Computed values

crystal & space group & case & functional & remark & result \\
\hline
(1 1 0) Cr4N surface & No. 43 & slab thickness = 9.4 Å & GAM & - & density of states N(E) averaged over approximately EF ± 0.2 eV 1.038 states/eV per atom \\
(0 0 1) AgW surface & No. 67 & slab thickness = 9.3 Å & hybrid DFT (HSE06) & - & density of states N(E) averaged over approximately EF ± 0.2 eV 0.468 states/eV per atom \\
TaIr2Cu & I4/mmm & - & r2SCAN+SOC & - & density of states N(E) averaged over approximately EF ± 0.2 eV 0.509 states/eV per atom; average band velocity magnitude at EF 5.055 10⁵ m/s \\
YIrPtSi2 & P4/nmm & (100) surface, 6.1 Å film & DFT (PBEsol) & - & density of states N(E) averaged over approximately EF ± 0.2 eV 0.832 states/eV per atom \\
(1 0 0) SnLa5Te4 surface & No. 87 & slab thickness = 10.2 Å & DFT (PBEsol) & doubtful & density of states N(E) averaged over approximately EF ± 0.2 eV 0.540 states/eV per atom \\
(1 1 0) RuCaBa2O6 surface & No. 225 & slab thickness = 8.8 Å & vdW-DF2 & not the ground state & density of states N(E) averaged over approximately EF ± 0.2 eV 0.209 states/eV per atom; spin polarisation near the Fermi level 93.07 %; maximum site-projected spin moment 1.768 Bohr magnetons \\
Fe3AlGe & R-3m & (10-11) surface, 8.4 Å film & DFT (r2SCAN) & - & density of states N(E) averaged over approximately EF ± 0.2 eV 0.604 states/eV per atom; spin polarisation near the Fermi level -24.49 %; maximum site-projected spin moment 2.732 Bohr magnetons \\
BaSc2S3 & P-3m1 & (11-20) surface, 9.5 Å film & DFT (r2SCAN) & - & density of states N(E) averaged over approximately EF ± 0.2 eV 0.498 states/eV per atom \\